compound; space group; system; method; remark; result
reaction RuF* + H* → Ru* + HF* on Al-terminated RuAl(100); -; -; rev-vdW-DF2; an earlier saddle may be higher; "length of the breaking Ru-F bond in the transition state 3.43 Å; F–H distance in the transition state, forming bond 1.08 Å; abs(ν_imag) at the TS, rigid slab 218 cm^-1; net Bader charge on the adsorbate in the activated complex -2.37 e; ΔZPE‡ (forward) -0.03 eV"
gaseous bis(acetylacetonato)platinum (Pt(acac)2); -; "C atom (bonded to 3 H and C; one of 4 alike), isolated molecular species"; r2SCAN+rVV10; -; "carbon–hydrogen bond length 1.09 Å; C–C bond length 1.50 Å"
MoO3(H2SiO4)²⁻ ion in water solution; -; "tetrahedral, singlet, ligand bound by 1 O, protonated at O ×2; ligand, in any protonation state: silicate"; ωB97M-V/SMD//B3LYP-D4 with no outer waters; -; "q_IAO(Mo) 1.87 e; Σq_IAO over the H2SiO4 ligand -1.42 e; average partial charge on an oxo oxygen atom from intrinsic atomic orbital analysis -0.82 e; IAO charge on the most positive H 0.409 e"
wurtzite Al0.67Sc0.33N with Ca on 4.17% of the cation sites and Si on 4.17% of the cation sites; -; stress-free, one quasi-random Al28Sc16Si2Ca2N48 cell, uniform polarization reversal through the layered hexagonal structure; LDA; "the same calculation in r2SCAN+rVV10 missed its lab check; real films switch at far lower fields"; "Ec,int from the path's maximum slope, forward direction 9.4 MV/cm; Ec,int from the path's maximum slope, backward direction 9.1 MV/cm"
4H-SiC; No. 186; F_C–P_Si, 4H polytype, charge +2, on the C site with 4 Si at 1.89 Å and the Si site with 4 C at 1.89 to 1.90 Å, atom: C with 1 P at 1.87 Å and 3 Si at 1.90 to 1.91 Å, 1.9 Å from the defect; r2SCAN ΔSCF; such values missed their lab check; "C 1s binding energy shift with respect to the corresponding site in the pristine bulk 1.26 eV; C 1s binding energy minus its site-averaged value in the defect-free lattice 1.29 eV; initial-state contribution to the C 1s core-level shift relative to the same site in the perfect crystal 1.43 eV; screening contribution to the C 1s binding-energy shift with respect to the corresponding site in the pristine crystal -0.17 eV"
gas-phase reaction MoH2Cp2 + Si(OH)(NH2)3 → MoH(OSi(NH2)3)Cp2 + H2; -; "second reactant: a molecular model of a silanol on nitride; surface modeled: silicon nitride"; ωB97M-V//ωB97X-D3(BJ); -; "Eckart tunneling correction factor for the highest transition state at 100 °C 1.3; Eckart tunneling correction factor for the highest transition state at 200 °C 1.2; Eckart tunneling correction factor for the highest transition state at 300 °C 1.1; Eckart tunneling correction factor for the highest transition state at 400 °C 1.1"
monoclinic HfO2; -; Al_Hf, charge 0, spin 1/2, about C1 symmetry, nucleus: Al with 6 O at 1.85 to 2.10 Å, part of the defect, 2.1 Å from the atom with the most spin; DD-PBE0 on HSE06 geometries; a lower, rearranged state exists; "²⁷Al CQ 6.23 MHz; N↑ − N↓ in the atom's Voronoi cell -0.007 electrons"
YF3 surface with (010) orientation; -; reaction YH* + 2 F* → Y vacancy + YHF2(g) at a top Y atom (originally bonded to 8 F), 1.66 nm² surface cell; RPBE//r2SCAN+rVV10; not checked against measurements; desorption energy of the etching product 3.61 eV